{"formula": "La3BeCrS7", "sg": "P63", "xc": "r²SCAN", "absolute value of the nuclear quadrupole coupling constant of beryllium [MHz]": 0.046, "highest-frequency Be NQR line [MHz]": 0.023, "EFG tensor eigenvalue Vzz for Cr [×10²¹ V/m²]": -0.87, "EFG asymmetry parameter η at the Cr site": 0.00, "absolute value of the nuclear quadrupole coupling constant of chromium [MHz]": 3.17, "highest-frequency Cr NQR line [MHz]": 1.58}
{"formula": "CoNiPd3", "sg": "P21/m", "xc": "r²SCAN", "absolute value of the nuclear quadrupole coupling constant of nickel [MHz]": 6.81, "highest-frequency Ni NQR line [MHz]": 3.88}
{"formula": "CaCu2P2", "sg": "I4/mmm", "xc": "r²SCAN", "absolute value of the nuclear quadrupole coupling constant of copper [MHz]": 2.67, "highest-frequency Cu NQR line [MHz]": 1.33, "EFG tensor eigenvalue Vzz for P [×10²¹ V/m²]": 9.23, "EFG asymmetry parameter η at the P site": 0.00}
{"formula": "RbBeCrTe3", "sg": "Cmcm", "xc": "r2SCAN+rVV10", "absolute value of the nuclear quadrupole coupling constant of beryllium [MHz]": 0.196, "highest-frequency Be NQR line [MHz]": 0.107, "EFG tensor eigenvalue Vzz for Cr [×10²¹ V/m²]": 2.11, "EFG asymmetry parameter η at the Cr site": 0.56, "absolute value of the nuclear quadrupole coupling constant of chromium [MHz]": 7.64, "highest-frequency Cr NQR line [MHz]": 4.02}
{"formula": "TaRuRhGe", "sg": "I-4m2", "xc": "r²SCAN", "absolute value of the nuclear quadrupole coupling constant of ruthenium [MHz]": 20.1, "highest-frequency Ru NQR line [MHz]": 6.04, "EFG tensor eigenvalue Vzz for Rh [×10²¹ V/m²]": -1.11, "EFG asymmetry parameter η at the Rh site": 0.00, "EFG tensor eigenvalue Vzz for Ge [×10²¹ V/m²]": 3.43, "EFG asymmetry parameter η at the Ge site": 0.00}
{"formula": "KTbMo2O8", "sg": "Pbcn", "xc": "r²SCAN", "absolute value of the nuclear quadrupole coupling constant of molybdenum [MHz]": 4.61, "highest-frequency Mo NQR line [MHz]": 1.34}
{"formula": "La3Cu3As4", "sg": "I-43d", "xc": "r²SCAN", "absolute value of the nuclear quadrupole coupling constant of copper [MHz]": 10.9, "highest-frequency Cu NQR line [MHz]": 5.46, "EFG tensor eigenvalue Vzz for As [×10²¹ V/m²]": -13.6, "EFG asymmetry parameter η at the As site": 0.00, "absolute value of the nuclear quadrupole coupling constant of arsenic [MHz]": 102, "highest-frequency As NQR line [MHz]": 51.2}
{"formula": "C15H12ClNO5", "sg": "P-1", "xc": "r2SCAN+rVV10", "absolute value of the nuclear quadrupole coupling constant of chlorine [MHz]": 73.0, "highest-frequency Cl NQR line [MHz]": 36.8}